Calculated properties

Ni3FeSe4 in P-3m1, #164
functional: DFT-r2SCAN
misfit strain for the best simple lattice match to Ge(001): 9.2 %